HSE06+BSE predicts that tetragonal ScK2H5 (space group #123) (on the lattice of K2AlH5) has a binding energy of the lowest direct exciton of 1.547 eV and an energy of the lowest bright exciton of 1.922 eV.